Task: estimate the r²SCAN result for a N antisite on the Si site (N_{Si}) in β-trisilicon tetranitride in No. 176 (charge -3).
Answer: Bader charge on a single N atom at 2.6 Å from the defect centre -2.20 e, Bader charge on a single Si atom at 2.7 Å from the defect centre 3.06 e, Bader charge on a single Si atom at 2.8 Å from the defect centre 3.07 e, Bader charge on a single N atom at 3.0 Å from the defect centre -2.32 e, Bader charge on a single N atom at 3.1 Å from the defect centre -2.31 e and Bader charge on a single Si atom at 3.2 Å from the defect centre 3.07 e

Task: estimate the r²SCAN on r²SCAN+rVV10 geometries result for an N atom (in C8H26N4Zr; bonded to 2 C and Zr; one of 2 alike) of reacted Zr(NMe2)4 (turned into C8H26N4Zr (with H2 from the slab, on O)) on α-cristobalite SiO2(101) with 4.9 single silanols per nm² (coverage 0.61 per nm²) (remark: other products may be lower).
Answer: Bader charge on N in the ground state -1.29 e, final-state partial charge on N from Bader analysis, including the charge of the core hole -1.20 e, screening electrons gained by the adsorbate with the core hole (Bader count, which overstates charge transfer) 0.13 and highest minus lowest initial-state N 1s core-level shift (CLS) among like atoms 0.30 eV